Calculated properties

## amorphous Ga-Zn mixed oxide with a molar Ga-to-Zn ratio of 5:1, O atom (bonded to 2 Ga and 1 Zn; 3.49 Å from the defect) at interstitial H (charge -1; as a hydroxyl; nearest metals Zn at 2.5 Å, Ga at 2.5 Å, Ga at 2.6 Å, Ga at 2.6 Å and Ga at 2.8 Å)
r²SCAN results
remark: not checked against measurements; a learned potential made the glass; metals trap two of the electrons; without the cell's charged background, about 0.2 eV higher per unit of positive charge; with the core hole its sign may differ
initial-state O 1s binding-energy shift (relative to its element's mean in the defect-free film): -0.32 eV
initial-state O 1s binding-energy shift (relative to the same atom without the defect): -0.05 eV